Computed values

formula, system, functional, remark, "N 1s BE (vs. E_vac of the adsorbate-free surface, one-point calibration to experiment) [eV]", nitrogen 1s core-electron binding energy shift (ΔCEBE) from the same level in the substrate [eV]
β-Si3N4(10-10) with 4.5 NH2 and 4.5 NH per nm², "surface N atom (bonded to 2 H and Si, and to In of the adsorbate; donating 2 H bonds to N; 0.1 Å above the adsorbate-free surface's top heavy atom) beside intact adsorbed InMe3, coverage 0.76 per nm²", HSE06 ΔSCF on r²SCAN+rVV10 geometries, "its lab check passed, but had no case like this", 402.45, 1.05